Calculated properties

Crystal, System, Method, Remark, net Ru gain per ALD cycle at a substrate temperature of 200 °C [atoms/nm²], net Ru gain per ALD cycle at a substrate temperature of 300 °C [atoms/nm²], net Ru gain per ALD cycle at a substrate temperature of 400 °C [atoms/nm²]
Ru growth on Ru(101̄5) by thermal ALD with alternating pulses of Ru(acac)2(CO)₂ and CH₃OH, "doses: 10 Pa for 2 s then 100 Pa for 10 s, with 5 s purges, acac: acetylacetonate", a mean-field microkinetic model on RPBE//rev-vdW-DF2 (worse than guessing on published processes), "this model missed its lab check; every site acts as a step edge in the model; the precursor already loosens a ligand as it lands; the model has no sink for the precursor's carbon, so any that stays limits growth; no growth of Ru; that may be false, as this functional puts deposition too far uphill", 0.00, 0.00, 0.00